InAl5N6 [P3m1], carbon replacing nitrogen (site 2 of 6), 16.7% C by HSE06+D3(BJ) → calculated gap between filled and empty levels 0.000 eV
AgBiSnS4 [Imma], antimony replacing tin, 1 in 4 by SCAN+rVV10 → calculated gap between filled and empty levels 0.000 eV